Be on the In site neighboring Mg on the In site in InP (indium phosphide) (Cs-symmetric defect, net charge 0) was studied in PBEsol at r2SCAN's lattice (remark: the defect has a further local mode, which wasn't calculated; further local modes may be missing), where its ⟨d(Be–P)⟩ (defect Be, 4 neighbors, 64-site cell, 1 k-point) equals 2.203 angstrom and its ⟨d(Mg–P)⟩ (defect Mg, 3 neighbors, 64-site cell, 1 k-point) equals 2.491 angstrom.